First-principles data

Formula; System; Functional; B-N bond length to the leaving ligand in the reactant [Å]; Total Mayer-Wiberg bond order to the leaving ligand; Relaxed bond force constant k_relaxed for the bond that dissociates [N/m]; Bader charge of the leaving ligand in the reactant [e]; Electronic dissociation energy to unrelaxed fragments [kJ/mol]
gas-phase reaction BCl2(NCO) → BCl2 + NCO; -; PBE0-D3(BJ); 1.405; 1.10; 537; -0.78; 566
the gas-phase reaction BCl3(py) → BCl3 + pyridine; py: pyridine; PBE0-D3(BJ); 1.615; 0.72; 212; 0.08; 248
the gas-phase reaction BF3(py) → BF3 + pyridine; py: pyridine; PBE0-D3(BJ); 1.656; 0.61; 164; 0.12; 223
the gas-phase reaction B(NH2)(NMe2)2 → B(NH2)(NMe2) + NMe2; -; PBE0-D3(BJ); 1.435; 1.11; 523; -0.75; 473
gas-phase reaction BH3(NHMe2) → BH3 + HNMe2; -; PBE0-D3(BJ); 1.623; 0.74; 215; 0.07; 240
the gas-phase reaction BMe2(NMe2) → BMe2 + NMe2; -; PBE0-D3(BJ); 1.405; 1.34; 615; -0.71; 531
gas-phase reaction BF3(NHMe2) → BF3 + HNMe2; -; PBE0-D3(BJ); 1.656; 0.61; 172; 0.12; 243
gas-phase reaction BMe2(NHiPr) → BMe2 + NHiPr; -; PBE0-D3(BJ); 1.399; 1.37; 632; -0.72; 565
gas-phase reaction BF3(NCMe) → BF3 + MeCN; NCMe: acetonitrile; PBE0-D3(BJ); 1.757; 0.51; 44; 0.08; 107